When a surface Hf atom (bonded to 6 O, and to Cl of the adsorbate; 1.3 Å below the adsorbate-free surface's top heavy atom; one of 4 alike) beside the adsorbed product of the step ZrCl4 → ZrCl3* + Cl* on clean monoclinic HfO<sub>2</sub>(-111) surface (θ = 0.76 nm⁻²) is calculated with r²SCAN+rVV10 (remark: the product may have lower forms), the smallest bond length d(Hf–O) is 2.05 Å, the longest Hf–O bond length is 2.23 Å and the substrate–adsorbate bond distance d(Hf–Cl) is 2.55 Å.